Computed values

Ga4AlP5 in No. 8, (001) biaxial strain, ε = -1%
functional: DFT (PBEsol)
hole eff. mass (directional harmonic avg.): 0.221 m0

GaAl3Sb2As2 in Pm, +2% uniaxial strain along [010], other dimensions held
functional: DFT (PBEsol)
strain energy per atom: 3.287 meV atom⁻¹
uniaxial stress (tension positive): 2.049 GPa